Computed values

* Ti2MoCu (P4/mmm): DFT (r2SCAN) magnitude of the Mo quadrupole coupling constant 4.59 MHz, highest zero-field quadrupole resonance frequency of the Mo nuclei 1.38 MHz, electric field gradient Vzz at Cu -2.59 ×10²¹ V/m², asymmetry parameter of the electric field gradient at Cu 0.00, magnitude of the Cu quadrupole coupling constant 13.8 MHz, highest zero-field quadrupole resonance frequency of the Cu nuclei 6.88 MHz
* Nb5Al3B (P63/mcm): DFT (r2SCAN) magnitude of the B quadrupole coupling constant 0.530 MHz, highest zero-field quadrupole resonance frequency of the B nuclei 0.265 MHz